Calculated properties

When Sn$_{3}$MgO$_{4}$ (P4mm) is calculated with r²SCAN+rVV10, the calculated band-gap energy is 1.30 eV.

When CuAgCl$_{2}$ (P3m1) is calculated with PBE0, the calculated band-gap energy is 2.75 eV.